| Formula | System | Functional | Remark | log10 k (k in s⁻¹) at 400 °C | log10 k (k in s⁻¹) at 600 °C | log10 k (k in s⁻¹) at 800 °C | log10 k (k in s⁻¹) at 1000 °C |
|---|---|---|---|---|---|---|---|
| Si(001)-(2×1) with no spectator adsorbates around the reaction site | reaction BCl* → B* + Cl* (decomposition of an adsorbed fragment; the group's Cl moves to a surface Si atom that is bonded to its site) bridging neighbouring atoms of two dimers in one row (Si and Si), surface cell area 2.36 nm² | transition-state theory on rev-vdW-DF2//r²SCAN+rVV10 | r2SCAN+rVV10 missed its lab check on barriers; a state with two lone dangling bonds may have a lower, spin-polarized form; the surface rearranged as it relaxed | 4.8 | 6.6 | 7.8 | 8.6 |